{"compound": "W_4 cluster on the clean RuAl(110) surface", "system": "lowest heaped or upright form", "method": "PBEsol", "minimum W-W interatomic distance in the cluster [angstrom]": 2.37, "closest contact with a surface Ru atom [angstrom]": 2.42, "qB(cluster) [e]": 0.00, "sum of the Hirshfeld spin moments of the cluster atoms [μB]": 0.0, "cluster adhesion energy referenced to the unrelaxed gas-phase cluster in its supported shape (positive means bound) [eV]": 12.99}